DFT results

ZrTi3Ge2 [I4mm, tetragonal] / r²SCAN / largest site-resolved magnetic moment 0.72 Bohr magnetons / saturation magnetization 0.00 T / spin polarization ratio at the Fermi energy (absolute value) 0.00 % / E(lowest non-FM order) − E(FM) -9 meV per magnetic atom
melilite-type Ba2FeGe2O7 / r²SCAN / largest site-resolved magnetic moment 3.31 Bohr magnetons / saturation magnetization 0.00 T / E(lowest non-FM order) − E(FM) -6 meV per magnetic atom
Mn4Pt10ZnGe [P2/m, monoclinic] / r²SCAN / largest site-resolved magnetic moment 4.10 Bohr magnetons / saturation magnetization 0.00 T / spin polarization ratio at the Fermi energy (absolute value) 0.00 % / E(lowest non-FM order) − E(FM) -9 meV per magnetic atom
YZrMn4Ge4 [P4/mmm, tetragonal] / r²SCAN / largest site-resolved magnetic moment 3.41 Bohr magnetons / saturation magnetization 0.00 T / spin polarization ratio at the Fermi energy (absolute value) 0.00 % / E(lowest non-FM order) − E(FM) -33 meV per magnetic atom